amorphous phase of In-Ga-Zn-O with 1:1:4 cation stoichiometry, O atom (bonded to 2 In and 2 Zn; 3.14 Å from the defect) at an O vacancy (charge 0; the missing O was bonded to 1 In and 3 Zn; nearest metals Zn at 1.5 Å, Zn at 1.6 Å, Zn at 1.6 Å, In at 2.4 Å and Zn at 3.6 Å)
functional: LAK on r²SCAN geometries
remark: such values missed their lab check; a learned potential made the glass
quadrupole coupling C_Q of ¹⁷O: -1.29 MHz

amorphous phase of In-Ga-Zn-O with 2:3:1 cation stoichiometry, In atom (bonded to 6 O; 3.36 Å from the defect) at an O vacancy holding one H (charge -1; as H on metal; the missing O was bonded to 1 In, 1 Ga and 2 Zn; nearest metals Zn at 1.8 Å, Zn at 1.9 Å, Ga at 2.1 Å, In at 2.4 Å and In at 3.4 Å)
functional: LAK on r²SCAN geometries
remark: such values missed their lab check, which had only other elements; a learned potential made the glass; metals trap two of the electrons, and in HSE06 such forms are almost never as stable as charge +1
quadrupole coupling C_Q of ¹¹⁵In: 170 MHz